Experimentally, SiO2 (P42/mnm) has a formation enthalpy of -874.4 kJ/mol (stishovite, 298 K). Calculations on stishovite (SiO2) (No. 136) with LDA (remark: doubtful: it includes the strain energy of another functional's geometry) yield a formation energy from the elements of -3.05 eV atom⁻¹. With PBEsol, we obtain for InAlP2 (P3m1) a formation energy from the elements of -0.37 eV atom⁻¹. Experimentally, AlP (F-43m) has a formation enthalpy of -166.5 kJ/mol (single crystal, 298 K). Calculations on B3 AlP with r2SCAN (remark: doubtful: it includes the strain energy of another functional's geometry) yield a formation energy from the elements of -0.76 eV atom⁻¹. Calculations on Pd3Cu3In2 (No. 25) with LDA (remark: doubtful: it includes the strain energy of another functional's geometry) yield a formation energy from the elements of -0.28 eV atom⁻¹. Calculations on TaPbS2 (No. 194) with PBE (remark: doubtful: it includes the strain energy of another functional's geometry) yield a formation energy from the elements of -0.90 eV atom⁻¹. Calculations on ordered Ge0.5Si0.5O2 (No. 150) with PBEsol (remark: doubtful: it includes the strain energy of another functional's geometry) yield a formation energy from the elements of -2.17 eV atom⁻¹. With LDA, we obtain for GeSb (No. 225) a formation energy from the elements of 0.14 eV atom⁻¹. Calculations on a sheet of In4TeSe2S with MACE-MPA-0 (machine-learned potential) yield a formation energy from the elements of -0.48 eV atom⁻¹. With MACE-MPA-0+D3(BJ) (machine-learned potential), we obtain for In3AlGa2Se6 (No. 8) (remark: doubtful: it relaxed to a cell whose proportions differ from the given one's by over 8%) a formation energy from the elements of -0.50 eV atom⁻¹. Calculations on Zr10SiAsSb6 (No. 162) with PBE (remark: doubtful: it includes the strain energy of another functional's geometry) yield a formation energy from the elements of -0.80 eV atom⁻¹. With vdW-DF-C09, we obtain for Pt3Te2Se4 (No. 12) (remark: doubtful: it includes the strain energy of another functional's geometry) a formation energy from the elements of -0.30 eV atom⁻¹. Calculations on HfSnSe4 (No. 10) with RPBE (remark: doubtful: it includes the strain energy of another functional's geometry) yield a formation energy from the elements of -0.69 eV atom⁻¹.